## (001)-oriented polar orthorhombic Hf0.5Zr0.5O2 (space group Pca2_1) between short-circuited nitrogen-terminated TiN(111) electrodes, 8 cation planes thick, ordered alloy, rock-salt TiN strained to fit the film, abrupt single-domain model, polarization counted from cubic fluorite, with 1 O added for each outermost cation at its top interface, polarized toward the top interface
r2SCAN+rVV10 results
remark: not checked against measurements; an electrode reconstructed
P⊥(mid-film)/P⊥(bulk): 102 %